We ran r2SCAN+rVV10 on α-quartz SiO2(10-10) with 7.6 vicinal silanols per nm² (remark: a thin slab's edges, which may be those of its other face) and found that its valence band edge position vs. vacuum is -8.49 eV and its conduction band edge position with respect to the vacuum level is -2.05 eV.